Relaxed structures from a DFT study of these cases:
- Nb in place of one Ni atom in the top plane of the ferromagnetic Ni(100) surface
- Nb in place of one Ni atom 1.7 Å below the ferromagnetic Ni(100) surface
- Nb in place of one Ni atom 3.4 Å below the ferromagnetic Ni(100) surface
- Nb in place of one Ni atom 5.2 Å below the ferromagnetic Ni(100) surface

They can include metastable forms, forms that only their symmetry keeps from distorting, and reference structures, such as a clean host or a free molecule. Many lattices were held, and may come from another functional. Learned potentials proposed many of the starting structures, and made any amorphous part.

A slab (1 Nb and 62 Ni atoms, net moment 34.2 μB), relaxed in rev-vdW-DF2 with the first 18 atoms held:
63
Lattice="7.4071 0 0 0 7.4071 0 0 0 24" pbc="T T F"
Ni 0 0 5.5
Ni 2.469 0 5.5
Ni 4.938 0 5.5
Ni 0 2.469 5.5
Ni 2.469 2.469 5.5
Ni 4.938 2.469 5.5
Ni 0 4.938 5.5
Ni 2.469 4.938 5.5
Ni 4.938 4.938 5.5
Ni 1.234 1.234 7.246
Ni 3.704 1.234 7.246
Ni 6.173 1.234 7.246
Ni 1.234 3.704 7.246
Ni 3.704 3.704 7.246
Ni 6.173 3.704 7.246
Ni 1.234 6.173 7.246
Ni 3.704 6.173 7.246
Ni 6.173 6.173 7.246
Ni 2.47 0 8.999
Ni 4.938 0 9.002
Ni 7.406 0 8.999
Ni 2.47 2.468 8.999
Ni 4.938 2.468 8.999
Ni 7.406 2.468 8.998
Ni 2.47 4.939 8.999
Ni 4.938 4.939 8.999
Ni 7.406 4.939 8.998
Ni 1.235 1.232 10.748
Ni 1.235 3.703 10.732
Ni 3.706 3.703 10.748
Ni 6.17 3.703 10.748
Ni 1.235 6.175 10.748
Ni 3.704 1.234 10.753
Ni 6.172 1.234 10.753
Ni 3.704 6.173 10.753
Ni 6.172 6.173 10.753
Ni 0.002 0 12.503
Ni 2.467 0 12.503
Ni 4.938 0 12.503
Ni 0.008 2.477 12.484
Ni 2.461 2.477 12.484
Ni 4.938 2.471 12.502
Ni 0.008 4.93 12.484
Ni 2.461 4.93 12.484
Ni 4.938 4.936 12.502
Ni 1.235 1.246 14.249
Ni 3.692 3.704 14.249
Ni 6.183 3.703 14.249
Ni 1.235 6.161 14.249
Ni 3.705 1.233 14.257
Ni 6.171 1.233 14.257
Ni 1.235 3.703 14.272
Ni 3.705 6.174 14.257
Ni 6.171 6.174 14.257
Ni 0.004 0 15.967
Ni 2.465 0 15.967
Ni 2.481 2.457 15.968
Ni 4.938 2.473 15.967
Ni 7.395 2.457 15.968
Ni 4.938 4.934 15.967
Ni 2.481 4.95 15.968
Ni 7.395 4.95 15.968
Nb 4.938 0 16.12

A slab (1 Nb and 62 Ni atoms, net moment 34.6 μB), relaxed in rev-vdW-DF2 with the first 18 atoms held:
63
Lattice="7.4071 0 0 0 7.4071 0 0 0 24" pbc="T T F"
Ni 0 0 5.5
Ni 2.469 0 5.5
Ni 4.938 0 5.5
Ni 0 2.469 5.5
Ni 2.469 2.469 5.5
Ni 4.938 2.469 5.5
Ni 0 4.938 5.5
Ni 2.469 4.938 5.5
Ni 4.938 4.938 5.5
Ni 1.234 1.234 7.246
Ni 3.704 1.234 7.246
Ni 6.173 1.234 7.246
Ni 1.234 3.704 7.246
Ni 3.704 3.704 7.246
Ni 6.173 3.704 7.246
Ni 1.234 6.173 7.246
Ni 3.704 6.173 7.246
Ni 6.173 6.173 7.246
Ni 0 0 9.004
Ni 4.938 0 9.004
Ni 2.469 2.469 8.984
Ni 4.94 2.469 8.997
Ni 7.405 2.469 8.997
Ni 0 4.938 9.004
Ni 2.469 4.94 8.997
Ni 4.938 4.938 9.004
Ni 2.469 7.405 8.997
Ni 1.246 1.246 10.739
Ni 3.692 1.246 10.739
Ni 1.246 3.692 10.739
Ni 3.692 3.692 10.738
Ni 6.172 1.237 10.751
Ni 6.172 3.7 10.751
Ni 1.237 6.172 10.751
Ni 3.7 6.172 10.751
Ni 6.172 6.172 10.756
Ni 0.013 0.013 12.487
Ni 2.469 0.002 12.503
Ni 4.924 0.013 12.487
Ni 0.002 2.469 12.503
Ni 2.469 2.469 12.523
Ni 4.935 2.469 12.503
Ni 0.013 4.924 12.487
Ni 2.469 4.935 12.503
Ni 4.924 4.924 12.486
Ni 1.224 1.224 14.282
Ni 3.713 1.225 14.283
Ni 6.172 1.253 14.278
Ni 1.225 3.713 14.283
Ni 3.713 3.713 14.283
Ni 6.172 3.683 14.278
Ni 1.253 6.172 14.278
Ni 3.683 6.172 14.278
Nb 6.172 6.172 14.367
Ni 2.469 2.469 15.961
Ni 4.94 2.468 15.978
Ni 7.406 2.468 15.978
Ni 2.468 4.94 15.978
Ni 2.468 7.406 15.978
Ni 0.038 0.038 16.069
Ni 4.899 0.037 16.069
Ni 0.037 4.899 16.069
Ni 4.899 4.899 16.07

A slab (1 Nb and 62 Ni atoms, net moment 34.5 μB), relaxed in rev-vdW-DF2 with the first 18 atoms held:
63
Lattice="7.4071 0 0 0 7.4071 0 0 0 24" pbc="T T F"
Ni 0 0 5.5
Ni 2.469 0 5.5
Ni 4.938 0 5.5
Ni 0 2.469 5.5
Ni 2.469 2.469 5.5
Ni 4.938 2.469 5.5
Ni 0 4.938 5.5
Ni 2.469 4.938 5.5
Ni 4.938 4.938 5.5
Ni 1.234 1.234 7.246
Ni 3.704 1.234 7.246
Ni 6.173 1.234 7.246
Ni 1.234 3.704 7.246
Ni 3.704 3.704 7.246
Ni 6.173 3.704 7.246
Ni 1.234 6.173 7.246
Ni 3.704 6.173 7.246
Ni 6.173 6.173 7.246
Ni 0 0 9.014
Ni 2.474 0 9.003
Ni 4.933 0 9.003
Ni 0 2.474 9.003
Ni 2.48 2.48 8.991
Ni 4.927 2.48 8.991
Ni 0 4.934 9.003
Ni 2.48 4.927 8.991
Ni 4.927 4.927 8.991
Ni 1.255 1.255 10.745
Ni 6.152 1.255 10.745
Ni 1.255 6.152 10.745
Ni 6.152 6.152 10.745
Ni 3.704 1.238 10.766
Ni 1.238 3.703 10.766
Ni 3.704 3.704 10.777
Ni 6.169 3.704 10.766
Ni 3.704 6.169 10.766
Nb -0.001 -0.001 12.539
Ni 2.49 0 12.546
Ni 4.917 0 12.546
Ni 0 2.49 12.546
Ni 2.467 2.467 12.545
Ni 4.94 2.467 12.545
Ni 0 4.917 12.546
Ni 2.467 4.94 12.545
Ni 4.94 4.94 12.545
Ni 3.703 1.24 14.337
Ni 1.239 3.703 14.337
Ni 3.703 3.704 14.323
Ni 6.167 3.703 14.337
Ni 3.703 6.167 14.337
Ni 1.256 1.256 14.355
Ni 6.151 1.256 14.355
Ni 1.256 6.151 14.355
Ni 6.151 6.151 14.355
Ni 0 0 16.008
Ni 2.475 0 16.037
Ni 4.931 0 16.037
Ni 0 2.475 16.037
Ni 0 4.931 16.037
Ni 2.485 2.485 16.058
Ni 4.921 2.485 16.059
Ni 2.485 4.922 16.059
Ni 4.921 4.922 16.059

A slab (1 Nb and 62 Ni atoms, net moment 34.7 μB), relaxed in rev-vdW-DF2 with the first 18 atoms held:
63
Lattice="7.4071 0 0 0 7.4071 0 0 0 24" pbc="T T F"
Ni 0 0 5.5
Ni 2.469 0 5.5
Ni 4.938 0 5.5
Ni 0 2.469 5.5
Ni 2.469 2.469 5.5
Ni 4.938 2.469 5.5
Ni 0 4.938 5.5
Ni 2.469 4.938 5.5
Ni 4.938 4.938 5.5
Ni 1.234 1.234 7.246
Ni 3.704 1.234 7.246
Ni 6.173 1.234 7.246
Ni 1.234 3.704 7.246
Ni 3.704 3.704 7.246
Ni 6.173 3.704 7.246
Ni 1.234 6.173 7.246
Ni 3.704 6.173 7.246
Ni 6.173 6.173 7.246
Ni 2.485 0.017 8.996
Ni 4.938 0.001 9.015
Ni 7.39 0.017 8.996
Ni 2.47 2.469 9.015
Ni 4.938 2.469 9.02
Ni 7.406 2.469 9.015
Ni 2.486 4.922 8.996
Ni 4.938 4.937 9.015
Ni 7.391 4.922 8.996
Ni 3.701 1.232 10.792
Ni 6.175 1.232 10.792
Ni 1.234 1.256 10.797
Ni 1.235 3.682 10.797
Ni 3.701 3.706 10.792
Ni 6.175 3.706 10.792
Nb 1.234 6.172 10.806
Ni 3.725 6.173 10.797
Ni 6.151 6.173 10.797
Ni 2.494 0.025 12.598
Ni 4.938 0.006 12.574
Ni 7.382 0.025 12.598
Ni 2.476 2.469 12.574
Ni 4.938 2.469 12.561
Ni 7.401 2.469 12.574
Ni 2.494 4.913 12.598
Ni 4.938 4.932 12.574
Ni 7.383 4.914 12.598
Ni 1.235 1.242 14.345
Ni 1.235 3.696 14.345
Ni 1.234 6.173 14.325
Ni 3.711 6.173 14.345
Ni 6.165 6.173 14.345
Ni 3.719 1.25 14.368
Ni 6.158 1.25 14.367
Ni 3.719 3.688 14.368
Ni 6.157 3.688 14.368
Ni 0.005 2.469 16.05
Ni 2.464 2.469 16.049
Ni 0.003 4.941 16.027
Ni 2.466 4.942 16.027
Ni 4.938 4.943 16.049
Ni 0.003 7.404 16.027
Ni 2.466 7.404 16.027
Ni 4.938 7.402 16.05
Ni 4.938 2.469 16.08
